Computed values

When ScVC2 (R-3m) (-0.75% biaxial strain in the (0001) plane) is calculated with PBE, the unit-cell edge length a is 3.051 Å, the unit-cell edge length c is 15.50 Å, the ρ is 4.783 g/cm^3, the mean nearest-neighbour (NN) spacing is 2.146 Å, the shortest center-to-vertex distance in the V coordination polyhedron is 2.106 Å and the largest V–ligand distance in the first coordination shell is 2.106 Å.
We ran PBE on WN (P6_3mc) (-2.4% biaxial strain in the (0001) plane) and found that its frequency of the lowest Γ-point optical mode (negative values denote imaginary frequencies) is 76.83 cm^-1.
We ran rev-vdW-DF2 on AlPS4 (P-42c) (+1% biaxial strain in the (001) plane) (remark: without LO-TO splitting) and found that its highest optical phonon frequency at Γ is 565 cm^-1.
We ran HSE06@PBE on ordered In0.5Ga0.5AlO3 (Cm) and found that its theoretical E_g (direct) is 4.324 eV.
When Hf3Si2 (P4/mbm) is calculated with PBE, the theoretical band gap is 0.00 eV.
When WSe3 (Pbca) is calculated with RPBE (remark: doubtful: it includes the strain energy of another functional's geometry), the enthalpy of formation is -0.11 eV atom⁻¹.
When ordered AlAs0.5Sb0.5 (Cm) is calculated with PBEsol, the shortest center-to-vertex distance in the Sb coordination polyhedron is 2.604 Å and the largest Sb–ligand distance in the first coordination shell is 2.681 Å.
We ran LAK on Co2OTe (P2_1/m) and found that its magnetic moment is 0.00 Bohr magnetons per atom.
When Pb2SnTiO6 (P4/mmm) is calculated with PBEsol0, the theoretical E_g (direct) is 3.718 eV.
We ran PET-OMAD-S (machine-learned potential) on Zr2NbRu3Si3 (Amm2) (-1% uniaxial strain along [010]) and found that its strain energy E_s is 0.976 meV/atom and its uniaxial stress σ (positive in tension) is -2.192 GPa.
We ran LDA on ZrSn3Se8 (P-3m1) and found that its average volume per atom is 24.5 Å3/atom.
We ran rev-vdW-DF2 on ZnSnPAs (Pmm2) (+1% uniaxial strain along [010]) (remark: without LO-TO splitting) and found that its highest optical phonon frequency at Γ is 300 cm^-1.